Computed values

GW (G0W0@LDA) gives H [I4/mmm] (-1.2% uniaxial strain along [001]) a calculated Eg^dir of 15.20 eV. In the lab, unstrained H2 (solid, P63/mmc) shows a band gap of 15.0 eV (solid molecular hydrogen).
HSE03 predicts that Pb₇S₄Se₃ [R3̄m] (under uniaxial strain of -3% in the [112̄0] direction) has a calculated Eg^dir of 0.527 eV.
PBE predicts that sphalerite (ZnS) has a calculated Eg^dir of 2.015 eV. Experimentally, it has a band gap of 3.6 eV (sphalerite, at Γ).
PBEsol gives a two-dimensional structure of Al₂SeS a calculated Eg^dir of 2.628 eV.
WC gives cubic perovskite MgSnO₃ a calculated Eg^dir of 1.929 eV.
r²SCAN gives CuAlSiO₄ [I2₁2₁2₁] (pressurized to 3 GPa) a calculated Eg^dir of 1.432 eV.
LDA gives Mg₄ScNbO₈ [I4̄] a calculated Eg^dir of 3.390 eV.
PBE gives a two-dimensional structure of PbCl₂ (uniaxially strained by +0.5% along a shortest lattice vector) a calculated Eg^dir of 3.598 eV.